First-principles data

crystal & space group & system & functional & adsorption energy of CO in the random phase approximation [eV] \\
\hline
NiHoGe3 & #65 & (010)-oriented surface & RPA, on RPBE's structures & -0.26 \\